Calculated properties

| Formula | Case | Theory | Remark | Result |
|---|---|---|---|---|
| amorphous In2O3 | Ni interstitial | hybrid DFT (HSE06) | this method failed its lab check; a learned potential made the glass; only 2 of 6 sites gave a value | standard deviation over sites of the +2/+1 transition level above the valence band edge 0.26 eV |
| amorphous Al-Si-Y-O (cation ratio Al:Si:Y = 56:34:10) | - | r2SCAN+rVV10 | a learned potential made the glass; this method failed its lab check; its conductivities tend to be low | Allen–Feldman κ at 600 K 1.27 W/m-K |
| amorphous MgAl2O4 | interstitial N | hybrid DFT (HSE06) | this method failed its lab check; a learned potential made the glass | standard deviation over sites of the +1/0 transition level above the valence band edge 0.42 eV; standard deviation over sites of the 0/-1 transition level above the valence band edge 0.40 eV; standard deviation over sites of the -1/-2 transition level above the valence band edge 0.66 eV; standard deviation over sites of the -2/-3 transition level above the valence band edge 0.56 eV; standard deviation over sites of the +1/-1 transition level above the valence band edge 0.23 eV; standard deviation over sites of the 0/-2 transition level above the valence band edge 0.24 eV |
| amorphous Si70Al30 oxynitride with 35% N | - | r2SCAN+rVV10 | a learned potential made the glass | optical dielectric constant 3.01; static relative permittivity 6.67 |
| amorphous Si-Sr-La-O (cation ratio Si:Sr:La = 71:19:10) | - | r2SCAN+rVV10 | a learned potential made the glass | average BEC of La 3.82 e; average BEC of O -1.76 e; average BEC of Si 3.16 e; average BEC of Sr 2.46 e |
| amorphous silicon aluminum oxynitride (Si0.91Al0.09O1.06N0.596) | - | DFT (r2SCAN) | a learned potential made the glass | formation energy E_f -2.142 eV per atom |
| amorphous In54Sn32Ga14 oxide | - | r2SCAN+rVV10 | a learned potential made the glass; this method failed its lab check; its conductivities tend to be low | κAF at room temperature 0.802 W/m-K; thermal diffusivity (300 K) 0.322 mm²/s |
| amorphous Al-Lu-Mg-La-O (cation ratio Al:Lu:Mg:La = 71:14:10:5) | - | DFT (r2SCAN) | a learned potential made the glass | static relative permittivity 9.655 |
| amorphous (Ti0.85Te0.15)O2 | - | r2SCAN+rVV10 | a learned potential made the glass | harmonic specific heat at 100 K 0.222 J/(g K); harmonic specific heat at 150 K 0.353 J/(g K); harmonic specific heat at 200 K 0.459 J/(g K); harmonic specific heat at 250 K 0.538 J/(g K); harmonic specific heat at room temperature 0.597 J/(g K); harmonic specific heat at 400 K 0.673 J/(g K) |
| amorphous In59Zn34Ga7 oxide | - | r2SCAN+rVV10 | a learned potential made the glass | volumetric mass density 6.421 g/cm3; E 105.247 GPa; mean coordination of the cations 5.016; mean bond length 2.092 Å; ΔEf -1.725 eV per atom |
| amorphous germanium-sulfur (45 at.% Ge and 55 at.% S) | - | r2SCAN+rVV10 | a learned potential made the glass | harmonic specific heat at 500 K 0.478 J/(g K); harmonic specific heat at 600 K 0.483 J/(g K) |
| amorphous Hf24Al16.7O32N27.3 | - | r2SCAN+rVV10 | a learned potential made the glass | average BEC of Al 2.86 e; average BEC of Hf 4.68 e; average BEC of N -2.97 e; average BEC of O -2.45 e |
| amorphous In85Ge15 oxide | - | r2SCAN+rVV10 | a learned potential made the glass | optical dielectric constant 4.32; static relative permittivity 15.8 |
| amorphous Ga2Ge5S3 | - | r2SCAN+rVV10 | a learned potential made the glass | harmonic specific heat at 100 K 0.237 J/(g K); harmonic specific heat at 150 K 0.309 J/(g K); harmonic specific heat at 200 K 0.348 J/(g K); harmonic specific heat at 250 K 0.369 J/(g K); harmonic specific heat at room temperature 0.383 J/(g K); harmonic specific heat at 400 K 0.397 J/(g K) |
| amorphous Ge22Te55Se23 | - | r2SCAN+rVV10 | a learned potential made the glass; this method failed its lab check; its conductivities tend to be low | Allen–Feldman κ at 100 K 0.117 W/m-K; Allen–Feldman κ at 150 K 0.122 W/m-K; Allen–Feldman κ at 200 K 0.123 W/m-K; Allen–Feldman κ at 250 K 0.124 W/m-K; Allen–Feldman κ at 400 K 0.125 W/m-K; Allen–Feldman κ at 500 K 0.125 W/m-K |
| amorphous Si-Al-Y-O (cation ratio Si:Al:Y = 45:32:23) | - | hybrid DFT (HSE06) | a learned potential made the glass | calculated Eg including tail states 5.723 eV |